DFT results

PBEsol gives KLaSrSSe2 (Cmcm) a lowest zone-center optical phonon frequency (negative if imaginary) of 33.92 cm⁻¹, an average ε∞ of 2.834 and a static refractive index n(0) averaged over directions of 1.683.

PET-OMat-S (machine-learned potential) predicts that intermetallic Zr2Co2Ag (Immm) ((001) biaxial strain, ε = -1.5%) has a lowest zone-center optical phonon frequency (negative if imaginary) of 104.6 cm⁻¹.

PET-MAD-S 1.6 (machine-learned potential) predicts that In6AlAs6Sb (R3m) has a lowest zone-center optical phonon frequency (negative if imaginary) of 23.31 cm⁻¹, a lattice thermal conductivity at room temperature, averaged over x, y and z of 11.92 W/(m·K), a κL (⊥ c, 300 K) of 12.80 W/(m·K), a κL,c(300 K) of 10.15 W/(m·K) and an isotopically pure lattice thermal conductivity κ_pure at room temperature, averaged over x, y and z of 11.94 W/(m·K).

PBEsol predicts that the calcium bismuth hafnium oxide CaBi2HfO6 (R3) ((0001) biaxial strain, ε = -1.2%) has a lowest zone-center optical phonon frequency (negative if imaginary) of 78.70 cm⁻¹.